Calculated properties

crystal, symmetry, method, result
NiFe₄W₃O₁₆, C2, r2SCAN+U, bulk modulus 178 GPa
VCu₂Zn, P4/mmm, r2SCAN meta-GGA, net magnetic moment 0.00 μB per atom